{"formula": "a-Al₂O₃ (7.2 F/nm²)", "case": "Al atom (bonded to 2 C, and to F of the surface) of intact adsorbed AlEt3, coverage 0.90 per nm²", "xc": "r2SCAN ΔSCF on r2SCAN+rVV10 geometries", "remark": "its lab check passed, but had no case like this; one small patch, and a learned potential made the glass; the surface is metastable, as it has a lower form; partly dissociated, with a bond stretched by over 18%; its calibration, in a metal, may not carry over; a bond of the surface opens", "Al 2p3/2 binding energy (referenced to the vacuum level of the adsorbate-free surface, calibrated to one measured line) [eV]": 80.36}
{"formula": "gas-phase reaction BiF2 → BiF + F", "xc": "a collision-limit estimate on CCSD(T)//PBE0-D3(BJ)", "remark": "not checked against measurements; spin-orbit coupling is treated only roughly", "maximum possible log10 k∞ at 200 °C, k∞ in s⁻¹": -23.7, "maximum possible log10 k∞ at 300 °C, k∞ in s⁻¹": -16.9, "maximum possible log10 k∞ at 400 °C, k∞ in s⁻¹": -12.1}
{"formula": "perovskite SrTiO₃:Zr (1 Zr_Ti per 4 f.u.)", "case": "(111) film clamped to the lattice of SrRuO3, space group P1, pseudocubic axes a ≤ b ≤ c", "xc": "PBEsol on r2SCAN+rVV10 geometries", "remark": "this method missed its lab check; for one orientation of the dopants", "high-frequency dielectric constant along a": 5.73, "clamped-ion permittivity along the b axis": 5.73, "high-frequency dielectric constant along c": 5.59}
{"formula": "gas-phase ion-pair formation e⁻ + FeCpCl(CO) → FeCpCl⁻ + CO⁺ + e⁻", "xc": "B2GP-PLYP-D3(BJ)//ωB97X-D3(BJ)", "remark": "not checked against measurements; a ground state's spin is unsure", "thermochemical onset at 0 K [eV]": 13.05}
{"formula": "rhombohedral yttrium oxide fluoride", "case": "yttrium-site ruthenium, with the pure elements as reservoirs", "xc": "hybrid DFT (HSE06)", "remark": "a hybrid suits this metal reservoir poorly; not checked against measurements", "formation energy with the Fermi level at midgap [eV]": 9.42, "stable charge state q at midgap EF [e]": 0.00, "formation energy in the +3 charge state with the Fermi level at the valence band maximum [eV]": 3.56, "formation energy in the +2 charge state with the Fermi level at the valence band maximum [eV]": 4.55, "formation energy in the +1 charge state with the Fermi level at the valence band maximum [eV]": 6.50, "formation energy in the 0 charge state with the Fermi level at the valence band maximum [eV]": 9.42}
{"formula": "process NiHBr(g) + e⁻ → NiBr(g) + H⁺(g) + 2e⁻", "xc": "B2GP-PLYP-D3(BJ)//ωB97X-D3(BJ)", "remark": "not checked against measurements", "thermochemical onset at 0 K [eV]": 15.36}
{"formula": "O-site vacancy in 2:1 Ga:Zn amorphous oxide (cation atomic ratio)", "case": "168-atom sample no. 7, Fermi level at the conduction band minimum, against ½O2", "xc": "DFT (r2SCAN)", "remark": "a learned potential made the glass; not checked against measurements; corrected for the glass's own relaxation", "combined formation (lowest) and long-range migration energy, E_f + Eb, in the +2 charge state [eV]": 4.35}
{"formula": "Nb(OH) → Nb + OH (gas phase)", "xc": "B2GP-PLYP-D3(BJ)//ωB97X-D3(BJ)", "remark": "not checked against measurements", "BDE at 0 K [eV]": 4.78}
{"formula": "Σ5 (001) twist grain boundary in L12 Al3Sc", "xc": "r2SCAN + Landauer transport", "remark": "this method missed its lab check on pure metals' clean boundaries", "specific resistance (resistance × area) [fΩ m²]": 1.80, "mean electron reflection probability [%]": 51.0, "Landauer conductance per unit area [×10¹⁵ S/m²]": 0.2842}
{"formula": "amorphous InGaZnO4 of low density (5.24 g/cm³)", "case": "O atom (bonded to 1 In, 1 Ga and 1 Zn; 4.00 Å from the defect) at interstitial H (charge -1; as a hydroxyl; nearest metals Zn at 2.5 Å, In at 2.7 Å, Zn at 2.7 Å, Ga at 3.0 Å and Zn at 3.2 Å)", "xc": "LAK on r2SCAN geometries", "remark": "such values missed their lab check; a learned potential made the glass; metals trap two of the electrons, and in HSE06 such forms are almost never as stable as charge +1; includes a lasting rearrangement of the glass", "¹⁷O NMR quadrupolar coupling parameter C_Q [MHz]": 4.11}
{"formula": "Li–Ca pair (neutral atoms, isolated)", "case": "lowest electronic state found, relative to the separate atoms", "xc": "scalar-relativistic ωB97M-V", "remark": "not checked against measurements", "energy relative to the separated atoms at R = 1.3 Å [eV]": 9.022, "energy relative to the separated atoms at R = 1.4 Å [eV]": 6.774, "energy relative to the separated atoms at R = 1.5 Å [eV]": 5.274, "energy relative to the separated atoms at R = 1.6 Å [eV]": 4.236, "energy relative to the separated atoms at R = 1.8 Å [eV]": 2.892, "energy relative to the separated atoms at R = 2 Å [eV]": 2.006}
{"formula": "HfO₂ (polar orthorhombic, No. 29) doped with Ta on 12.5% of cation sites and N on 6.25% of anion sites", "case": "stress-free, one quasi-random Hf28Ta4O60N4 cell, uniform polarization reversal through the tetragonal structure", "xc": "DFT (PBEsol)", "remark": "not checked against measurements; the tetragonal structure is distorted", "switching barrier Eb [meV per formula unit]": 79.4, "relative energy of the reversed state (initial state = 0, dopants not redistributed) [meV per formula unit]": -0.4, "Ps = ΔP/2 along the c axis [μC/cm2]": 55.2}
{"formula": "amorphous Ga₂O₃ (a-Ga₂O₃)", "case": "Ga atom (neighbours O at 1.85, 1.88, 1.92 and 2.22 Å; nearest metal Ga at 3.00 Å; 1.54 Å from the defect) with the most spin in its sphere at an O vacancy (charge +1; the missing O was bonded to 3 Ga; nearest metals Ga at 1.5 Å, Ga at 1.8 Å, Ga at 2.3 Å, Ga at 3.2 Å and Ga at 3.3 Å)", "xc": "HSE06 on r2SCAN geometries", "remark": "not checked against measurements; a learned potential made the glass; this method's Ga and In couplings were 30 to 70% too small in two measured radicals; the isotropic part lacks core polarization; this form is never the stable one in HSE06", "a_iso for ⁶⁹Ga [MHz]": 1142, "smallest-magnitude principal component of the ⁶⁹Ga HFC tensor [MHz]": 1090, "principal value of A(⁶⁹Ga) with the second-largest magnitude [MHz]": 1092, "⁶⁹Ga hyperfine coupling Azz (largest-magnitude principal value) [MHz]": 1244}
{"formula": "a-In-Ga-Zn-O (In:Ga:Zn = 1:3:2) containing an H_i defect", "case": "168-atom sample no. 5, Fermi level at the conduction band minimum, against ½H2", "xc": "DD-PBE0", "remark": "a learned potential made the glass; not checked against measurements; includes a lasting rearrangement of the glass", "minimum formation energy across sites in the -1 charge state (O–H configuration with two electrons trapped nearby) [eV]": -0.13}
{"formula": "GaP (gallium monophosphide)", "case": "molybdenum interstitial defect, with the pure elements as reservoirs", "xc": "rev-vdW-DF2 with HSE06 band edges", "remark": "a lower state may be missing; not checked against measurements", "formation energy with the Fermi level at midgap [eV]": 3.62, "stable charge state q at midgap EF [e]": 0.00}
{"formula": "methylated amorphous SiO₂ as a model for SiOCH, with 2.8 Si–CH₃ nm⁻² and 1.4 OH nm⁻²", "case": "reaction CH3O3S* + H* → MeSO3H at a full inhibitor layer of methanesulfonic acid (bound by MeSO3H + OH* → CH3SO3* + H2O; 0.7 per nm²), 1.45 nm² cell", "xc": "rev-vdW-DF2//r2SCAN+rVV10", "remark": "r2SCAN+rVV10 missed its lab check on layers' densities and losses; a lower path may exist; one patch of a glass that a learned potential made; the products lie above the transition state; the saddle may be that of another motion; the slab may have a lower form", "barrier height [eV]": 1.00}
{"formula": "alpha-germanium(II) telluride", "case": "germanium-site cadmium, with the pure elements as reservoirs", "xc": "r2SCAN+rVV10 with HSE06 band edges", "remark": "not checked against measurements", "formation energy with the Fermi level at midgap [eV]": -0.60, "stable charge state q at midgap EF [e]": 0.00}
{"formula": "substitutional Pt at the Co site 0.2 Å below the Al/Co-terminated CoAl(110) surface", "xc": "r2SCAN+rVV10 on rescaled rev-vdW-DF2 geometries", "remark": "the same calculation in rev-vdW-DF2 missed its lab check on pure metals; the slab may have a lower magnetic state", "substitution energy ΔE_sub (Pt source: solid Pt, Co sink: bulk ferromagnetic Co) [eV]": -1.92, "E_segr from a like site at 4.1 Å depth to this site (negative if exothermic) [eV]": -1.19}
{"formula": "a-InGaZnO (In:Ga:Zn = 1:1:4)", "case": "H atom (of a hydroxyl; nearest O at 0.969 and 2.36 Å; its O has Zn at 1.99 Å (which has 4 O), Zn at 2.03 Å (5 O)) at interstitial H (charge -1; as a hydroxyl; nearest metals Zn at 2.4 Å, Zn at 2.4 Å, Ga at 3.1 Å, In at 3.4 Å and Ga at 3.4 Å)", "xc": "DFT (r2SCAN)", "remark": "such values missed their lab check, which had only other elements; a learned potential made the glass; metals trap two of the electrons, and in HSE06 such forms are almost never as stable as charge +1", "²H NMR quadrupolar coupling parameter C_Q [MHz]": 0.293, "EFG tensor asymmetry": 0.07}
{"formula": "ZrO₂:Ge (P21/c monoclinic, Ge on 6.25% of cation sites) with the dopants filling neighbouring cation layers in turn, the layers normal to the b axis of the polar phase", "case": "stress-free, Zr30Ge2O64 cell", "xc": "r2SCAN+rVV10", "effective CN of Ge": 5.0, "mean bond length of germanium atoms [Å]": 1.883, "effective CN of Zr": 6.5, "mean bond length of zirconium atoms [Å]": 2.131, "effective CN of O": 3.2, "mean bond length of oxygen atoms [Å]": 2.113}
{"formula": "fluorinated monoclinic ZrO2(-111), with 18.0 F per nm²", "case": "reaction Zr* + 4 F* + 2 HBr(g) → Zr vacancy + ZrF2Br2(g) + 2 HF(g) at a top Zr atom (originally bonded to already come out onto the surface, 6.4 Å from its site, and has 6 F), in a rebuilt form of the surface, 1.33 nm² cell", "xc": "rev-vdW-DF2//r2SCAN+rVV10", "remark": "r2SCAN+rVV10 missed its lab check on which materials etch; the surface has many rebuilt forms, and lower ones may exist; the surface is metastable, as it has a lower form", "overall reaction energy, normalized per atom removed [eV]": 2.46}
{"formula": "bare W(110)", "case": "reaction Ta(NMe2)5 → Ta(NMe2)4* + NMe2* (Ta(NMe2)5 = pentakis(dimethylamido)tantalum) at a full inhibitor layer of butanethiol (bound by BuSH → C4H9* + S* + ½ H2; 2.7 per nm²), less one molecule per cell,, 1.48 nm² cell, gas at 10 Pa", "xc": "transition-state theory on r2SCAN+rVV10", "remark": "not checked against measurements; a product has no bond to the surface, and might desorb; from a constrained structure, not a true saddle; the inhibitors move aside, over an unknown barrier; with estimated vibrations", "log10 kr (reverse reaction, kr in s⁻¹) at 250 °C": 5.8}
{"formula": "oxygen-vacancy–fluorine complex near the amorphous SiO₂/amorphous InGaZnO₄ interface (model no. 2)", "case": "0.5 Å into the amorphous InGaZnO4 from interface 2", "xc": "hybrid DFT (HSE06)", "remark": "one site in one model; the defect moves or rebonds away from this site; a lower structure may be missing; not checked against measurements", "E_bind (> 0 if bound) relative to interstitial F 5.4 Å into amorphous SiO₂, EF at VBM (a-InGaZnO₄) [eV]": 0.87, "F binding energy relative to interstitial F 5.4 Å into a-SiO₂, positive if bound, EF at midgap of a-InGaZnO₄ [eV]": 2.18, "EB, positive when bound, relative to interstitial F 5.4 Å deep in amorphous SiO₂, EF = E_CBM of amorphous InGaZnO₄ [eV]": 2.88}
{"formula": "gas-phase reaction e + PN → P⁺ + N + 2e", "case": "parent molecule: phosphorus mononitride", "xc": "B2GP-PLYP-D3(BJ)//ωB97X-D3(BJ)", "remark": "not checked against measurements", "thermochemical onset at 0 K [eV]": 16.48}
{"formula": "gas-phase dissociative ionization e⁻ + ZrEtCl3 → ZrCl3 + C2H5⁺ + 2 e⁻", "xc": "B2GP-PLYP-D3(BJ)//ωB97X-D3(BJ)", "remark": "not checked against measurements", "thermochemical onset at 0 K [eV]": 10.94}
{"formula": "CuAl₂ (copper dialuminide)", "sg": "I4/mcm", "case": "0.2 at.% excess Cu", "xc": "r2SCAN + transition-state theory with r2SCAN vibrations", "remark": "this method missed its lab check on diffusion in compounds; a lower path may exist", "Ea of Cu net-transport diffusivity (not tracer) at 300 °C, ⊥ c [eV]": 1.63, "log10 of the mass-transport (not tracer) diffusion coefficient of Cu in cm²/s at 100 °C in the basal plane": -26.6, "log10 of the mass-transport (not tracer) diffusion coefficient of Cu in cm²/s at 300 °C in the basal plane": -19.2, "log10 of the mass-transport (not tracer) diffusion coefficient of Cu in cm²/s at 400 °C in the basal plane": -16.9, "pre-exponential factor of the net-transport (non-tracer) diffusion coefficient of Cu in the basal plane [cm²/s]": 2e-05, "Va of basal-plane D_Cu (net-transport diffusivity, not tracer) [atomic volumes]": 1.00}
{"formula": "Si₀.₅Ge₀.₅(100) (2×1) reconstruction with one F on each atom of the dimers", "case": "etch step (*Si)2GeF2 + F2(g) → (*Si)GeF3 + *SiF (F2 breaking the Ge-Si back bond; once the site has reacted with 1 F2), at a site where one Ge atom starts bonded to F at 1.72, F at 1.77, Si at 2.39, Si at 2.40 Å, 1.22 nm² cell", "xc": "ωB97M-V//r2SCAN+rVV10", "remark": "not checked against measurements; one random arrangement of the alloy", "reaction energy referenced to the separated reactants [eV]": -6.73, "product energy relative to the isolated reactants, at the most favourable site found [eV]": -6.98}
{"formula": "monoclinic hafnium(IV) oxide", "case": "silicon–tin complex (Si(Hf)–Sn(Hf)), charge 0, C1 symmetry, local vibrational mode: the 2nd highest of 3", "xc": "HSE06 at r2SCAN's lattice", "remark": "its lab check passed, but had no case like this; may lie within the host's longitudinal optical band", "mode frequency (harmonic) [cm-1]": 874}
{"formula": "Cr–Lu pair (neutral atoms, isolated)", "case": "lowest electronic state found, spin-unrestricted", "xc": "scalar-relativistic MP2", "remark": "less sure, as one determinant describes the pair poorly; unlike r2SCAN's", "twice the total spin projection (2S_z) at 1.6 Å": 1, "twice the total spin projection (2S_z) at 2 Å": 1}
{"formula": "(100) surface of HfF₄", "case": "top Hf atom (originally bonded to 6 F) carrying 2 NH3, 1.52 nm² cell", "xc": "r2SCAN+rVV10", "Bader charge of the Hf atom [e]": 2.87, "net Bader charge of all ligands [e]": 0.26, "Δz(Hf), outward positive [Å]": 0.19, "shortest Hf–surface bond length [Å]": 2.09, "number of surface atoms still bonded to the Hf atom": 5}
{"formula": "gaseous As(OEt)", "case": "name: ethoxoarsenic", "xc": "binary-encounter-Bethe (BEB) theory on Hartree-Fock orbitals with an ωB97M-V threshold", "remark": "not checked against measurements", "ionization rate constant Kiz for Maxwellian electrons at Te = 2 eV [m³/s]": 4.4e-16, "ionization rate constant Kiz for Maxwellian electrons at Te = 3 eV [m³/s]": 2.8e-15, "ionization rate constant Kiz for Maxwellian electrons at Te = 5 eV [m³/s]": 1.6e-14, "ionization rate constant Kiz for Maxwellian electrons at Te = 10 eV [m³/s]": 7.5e-14}
{"formula": "O adatom on a bare IrO₂(110) slab", "case": "coverage 0.83 per nm²", "xc": "vdW-DF2", "remark": "the same calculation in r2SCAN+rVV10 missed its lab check; the thin slab distorts", "electronic adsorption energy ΔE_ads, exothermic negative [eV]": -3.82, "adsorption energy relative to ½ O₂ [eV]": -1.12}